Simulation summary

Ruddlesden-Popper Ba4Ti3O10, stress-free by r2SCAN+rVV10 (remark: not checked against measurements) -> energy relative to 3 perovskite BaTiO3 + 1 rock-salt BaO -381.0 meV per formula unit